DFT results

RPBE run on MnPd4 [I4/m], (121) surface finished: DFT (RPBE) adsorption energy for H* = -0.38 eV
r2SCAN run on PbSnTe2 [P4/mmm, No. 123], (001) surface plane finished: surface formation energy = 0.21 J m⁻²
r2SCAN run on AlCrO3 [R-3, No. 148] finished: total magnetic moment per atom = 0.00 Bohr magnetons per atom
r²SCAN+U+rVV10, without spin-orbit coupling, over all directions run on GdCrO3 [Pnma] finished: effective mass of electrons = 1.27 mₑ
r2SCAN run on Ba4Ag [P4/nbm, No. 125] finished: total magnetic moment per atom = 0.00 Bohr magnetons per atom
r²SCAN+U run on Cu7Cr8SbO32 [P-1] (remark: the magnetic order is undecided) finished: total magnetic moment per atom = 0.08 Bohr magnetons per atom
r²SCANh run on Ti2GaN MAX phase finished: heat of formation = -1.35 eV per atom
r2SCAN run on In3AsS3 [Cm, No. 8], (11-1) surface plane finished: surface formation energy = 0.51 J m⁻²
r2SCAN run on LaRhAs [I41md, No. 109] finished: bulk modulus B_0 = 113 GPa
r2SCAN run on Ta5Si3B [P63/mcm, No. 193], (11-20) surface plane finished: WF = 4.51 eV
HSE06 run on InTaF6 [Fm-3m, No. 225] finished: theoretical E_g (direct) = 4.69 eV
r²SCAN+rVV10 run on HfGeSe3 [Pnma, No. 62] finished: ρ = 6.24 g/cc, energy relative to competing phases = 14 meV per atom, E_coh = 4.78 eV per atom
r²SCAN+rVV10 run on Zr2N2S [P-3m1, No. 164] finished: total magnetic moment per atom = 0.00 Bohr magnetons per atom
r²SCAN+rVV10 run on GdSb [Fm-3m], (100) surface finished: surface formation energy = 0.75 J m⁻²
r2SCAN run on CeRuGa2 [P21/m, No. 11] finished: bulk modulus B_0 = 107 GPa
r2SCAN run on ZrCuZn5 [Pnma, No. 62] finished: ρ = 7.77 g/cc, energy relative to competing phases = 69 meV per atom, E_coh = 2.59 eV per atom, electronic DOS g(E_F) = 0.38 per eV per atom
r2SCAN run on ZrNb5C6 [C2/m, No. 12], Cl at an interstitial site (Cl_i) finished: ΔM_tot of the cell on adding one Cl atom = 0.00 μB
r2SCAN run on La3BCCl3 [P21/m, No. 11] finished: ρ = 5.15 g/cc, energy relative to competing phases = 2 meV per atom, E_coh = 5.40 eV per atom, electronic DOS g(E_F) = 0.26 per eV per atom
RPBE run on NdPd2Ge [Pnma, No. 62], (101) surface plane finished: DFT-RPBE adsorption energy E_ad of molecularly adsorbed H2S = -0.43 eV
r2SCAN run on NbNiP [Pnma, No. 62], (112) surface plane, spin polarization neglected finished: WF = 4.55 eV
r2SCAN run on Zr8O3N [C2/m, No. 12] finished: degree of elongation of the equilibrium particle shape = 1.11, flatness of the Wulff construction = 1.01, area-weighted mean surface energy from the Wulff construction = 1.76 J m⁻², E_f of a 5 nm nanoparticle = -1.547 eV per atom, sphericity of the equilibrium crystal shape = 0.92
r²SCAN+rVV10 run on NaSbP2S6 [P21] finished: bulk modulus B_0 = 22 GPa
HSE06 run on Cu2HgGeSeS3 [Cm, No. 8] finished: theoretical E_g (direct) = 0.97 eV, theoretical fundamental gap including spin–orbit effects = 0.96 eV
r2SCAN run on V3AlH3 [Pm-3n, No. 223] finished: ρ = 4.89 g/cc, energy relative to competing phases = -5 meV per atom, E_coh = 3.81 eV per atom, electronic DOS g(E_F) = 0.33 per eV per atom